Calculated properties

| crystal | symmetry | method | direction-averaged optical dielectric constant | zero-frequency electronic refractive index (directional average) |
|---|---|---|---|---|
| HfZrTi2O8 | C222 | GGA-PBE | 5.488 | 2.343 |
| HfZr5N8 | I-4 | GGA-PBEsol | 7.255 | 2.694 |